Calculated properties

ordered TaAs0.5P0.5 (space group Cm, no. 8)
functional: r2SCAN+rVV10
cell volume per atom: 16.4 Å^3/atom

FeMn3B2 (space group Fmm2)
functional: HSE06
cell volume per atom: 8.3 Å^3/atom